Calculated properties

According to r²SCAN on HSE06 geometries, substitutional Cl in Si-I (charge +2, spin 1/2, about C2v symmetry, nucleus: Si with 4 Si at 2.35 to 2.36 Å, 5.68 Å from the atom with the most spin, mean of 2 alike) (remark: the isotropic part lacks core polarization) has an isotropic ²⁹Si hyperfine coupling a of -12.0 MHz and an axial ²⁹Si hyperfine coupling b (A∥ = a + 2b) of -0.61 MHz.

According to r²SCAN-D4//ωB97X-D3(BJ), the gas-phase dissociative ionization e⁻ + AlCl3(NHMe2) → AlCl2(NHMe2) + Cl⁺ + 2 e⁻ (remark: not checked against measurements) has a thermochemical threshold energy at 0 K of 18.32 eV.